Simulation summary

CdIr₂Te₄ (Fd-3m), temperature: 300, grain: 50 / Boltzmann equation in the hybrid HSE06 / HSE06-BTE ⟨κl⟩ at 300 K 12.68 W/(m·K) / HSE06-BTE phonon thermal conductivity at 300 K, minimised over all directions 12.68 W/(m·K) / anisotropy factor κ_lat(max)/κ_lat(min) at T = 300 K from the BTE with the HSE06 hybrid functional 1.00 / average phonon broadening relative to mode frequency at 300 K from the BTE with the HSE06 hybrid functional 0.71 % / wave-like tunneling fraction of κL at 300 K from the Boltzmann transport equation with HSE06 1.62 % / average lattice thermal conductivity at 300 K for a grain size of 50 nm (HSE06) 3.3 W/(m·K)
Be₃AlN₃ (P6₃/mmc), temperature: 300, grain: 20 / r2SCAN / r2SCAN-BTE phonon thermal conductivity at 300 K, maximised over all directions 27.62 W/(m·K) / direction-averaged phonon thermal conductivity of the isotopically pure crystal at 300 K from the Boltzmann transport equation with r2SCAN 24.10 W/(m·K) / r2SCAN BTE 4ph share of heat-carrying phonon scattering at T = 300 K 5.0 % / thermal-conductivity-weighted median phonon mean free path at 300 K from r2SCAN BTE calculations 15.7 nm / phononic thermal conductivity κph parallel to the crystallographic a axis at 300 K from the BTE at the r2SCAN level 27.62 W/(m·K) / b-axis lattice thermal conductivity at 300 K from the Boltzmann transport equation with r2SCAN 27.62 W/(m·K)
K2NaInP2 (Ibam) / r²SCAN+rVV10 / net spin moment 0.00 μ_B/atom
CsScSe₂ (R-3m), temperature: 300, bands: hse06, carriers: electrons, doping: 19 / strained cells' stresses (r²SCAN+rVV10) / longitudinal (P-wave) modulus fed into AMSET 81 GPa